First-principles data

SiO2 on the polar faces of 4H-SiC, C atom (bonded to 1 H at 1.08 Å and 3 Si at 1.86 to 1.88 Å; bonded to the added H; 3.9 Å into the 4H-SiC from the interface at the Si face (0001) of 4H-SiC) (the lower in binding energy of 2 such) at a Si vacancy with added 4 H (charge 0; 3.2 Å into the 4H-SiC from the interface at the Si face (0001) of 4H-SiC) in a stack
functional: HSE06
remark: one small model of the interface
intrinsic-atomic-orbital (IAO) charge of C (ground state): -0.98 e